1. amorphous In-Ga-Zn oxide (In:Ga:Zn = 3:2:1), O atom (bonded to 1 In, 1 Ga and 2 Zn; 3.15 Å from the defect) at an O vacancy (charge 0; the missing O was bonded to 2 In, 1 Ga and 1 Zn; nearest metals Zn at 1.5 Å, Ga at 1.7 Å, In at 2.2 Å, In at 2.7 Å and In at 3.2 Å): DFT (r2SCAN) (remark: such values missed their lab check; a learned potential made the glass; the sign means little, as η is near 1) ¹⁷O quadrupolar coupling constant C_Q -1.41 MHz, quadrupolar asymmetry 0.92
2. low-cristobalite SiO₂(101) carrying 4.9 single (Q³) SiOH groups per 100 Å², reaction Zn-O-H* + ZnEt2 → Zn-O-ZnEt* + C2H6 (next cycle's ligand exchange; following O-H* + ZnMe2 → O-ZnMe* + CH4 and then O-ZnMe* + H2O → O-Zn(OH)* + CH4; the grafted Zn is bonded to one O and one OH of the surface), periodic cell with a 1.63 nm² cross section: r²SCAN+rVV10 (remark: this method missed its lab check on barriers; a barrierless path may exist; the reference surface relaxed to a lower form) reaction barrier with respect to the adsorbed initial state 1.12 eV, energy of the transition state with respect to the infinitely separated reactants 0.36 eV, reverse activation energy relative to the adsorbed products 1.59 eV, effective barrier with desorption included (largest climb from any state to a later one along the reaction path) 1.12 eV
3. the product complex of the gas-phase abstraction Cu(P(CH3)3)(acac) + O → Cu(CH3C(O)CHC(CH2)O)(P(CH3)3) + OH, triplet; acac: acetylacetonate: PW6B95-D3(BJ)//ωB97X-D3(BJ) (remark: not checked against measurements) ΔH(298 K) relative to separated reactants -232.3 kJ mol⁻¹
4. adsorbate-free (100) surface of Si₀.₅Ge₀.₅ with p(2×2)-ordered tilted dimers, reacted N2O (split into N2 (with no bond to the surface) and O (on Si)), at a coverage of 0.82/nm²: r²SCAN on r²SCAN+rVV10 geometries (remark: one random arrangement of the alloy; other products may be lower) adsorbate-induced vacuum level shift relative to the adsorbate-free surface -0.01 eV
5. interstitial Co in amorphous MgSiO₃, q = +2, E_F = E_g/2 above the VBM, average of the lowest-energy sites of all cells: DD-PBE0 on r²SCAN geometries (remark: not checked against measurements; a learned potential made the glass; the glass settled further in some cells) solution energy relative to a free Co atom -3.67 eV
6. antipolar orthorhombic Pbca Hf₀.₇₅Zr₀.₂₅O₂ with a magnesium cation fraction of 3.12% and a compensating oxygen-vacancy concentration of 1.56% of O sites, σ = 0, single SQS configuration, Hf₂₃Zr₈MgO₆₃: HSE06 on r²SCAN+rVV10 geometries (remark: not checked against measurements) E − E_Pca2_1 -10.8 meV per formula unit
7. m-hafnium oxide, (N_O–Ta_Hf) defect complex, O site with Hf coordination number 4 and average bond distance 2.20 Å, supercell moment 1 μB for charge -1, 2 μB for charge -2: DFT (r2SCAN) (remark: the pair isn't bound at some charges; one charge would lose its carrier to a band; such values missed their lab check) relaxation energy in charge state -1, from the equilibrium geometry of charge state -2 0.67 eV, Huang–Rhys factor S for relaxation in charge state -1 from the geometry of charge state -2 12, effective phonon frequency ħΩ for charge state -1 in the -1/-2 configuration coordinate diagram 42 meV, effective phonon frequency ħΩ for charge state -2 in the -1/-2 configuration coordinate diagram 38 meV
8. gallium nitride, Li_Ga, charge -2, C3v symmetry, local vibrational mode: the 3rd highest of 7, 2-fold degenerate, in a phonon gap: PBEsol at r²SCAN's lattice (remark: its lab check passed, but had no case like this) harmonic frequency 506 cm^-1
9. gallium antimonide, Sb_Ga, total spin moment of 1 μB in the +1 charge state and 0 μB in the 0 charge state: DD-r²SCAN (remark: such values missed their lab check) E_abs for electron photoemission to the conduction band from q = 0 (vertical) 0.14 eV, vertical transition energy for radiative hole capture, initial charge state 0 0.57 eV, vertical optical transition energy for hole ionization at q = +1 0.68 eV
10. O-vacancy defect near the interface of an amorphous HfO₂ film on amorphous SiO₂, 1.5 Å into the a-SiO₂ from interface 1: hybrid DFT (HSE06) (remark: one site in one model; a metastable level; this method missed its lab check) trap energy E_T − E_V for the +2/+1 transition, with respect to the a-HfO₂ valence band 3.89 eV, trap energy E_T − E_V for the +1/0 transition, with respect to the a-HfO₂ valence band 2.96 eV
11. diamond cubic Si (Fd-3m), Au on Si's site next to Te on Si's site, charge 0, spin 1/2, about Cs symmetry, nucleus: Si with 4 Si at 2.32 to 2.36 Å, 3.84 Å from the atom with the most spin, mean of 2 alike: r²SCAN on HSE06 geometries (remark: the isotropic part lacks core polarization) Fermi-contact hyperfine coupling a for silicon-29 -22.2 MHz, silicon-29 dipolar hyperfine coupling constant (A∥ − A_iso)/2 -2.81 MHz
12. ordered In₀.₅Al₀.₅P (P4̄m2, #115), B_Al, μ_i = μ_i(pure element) for every species: hybrid DFT (HSE06) (remark: not checked against measurements) E_form (E_F at midgap) 2.31 eV, preferred defect charge q with the electron chemical potential at mid-gap 0.00 e, E_f(q = 0, E_F = E_VBM) 2.31 eV